First-principles data

CuCoO(PO4) in C2/c was studied in r²SCANh, where its net magnetic moment equals 0.00 μB per atom.

TlInCl2 in R-3m, rhombohedral was studied in r²SCAN+rVV10, where its net magnetic moment equals 0.00 μB per atom.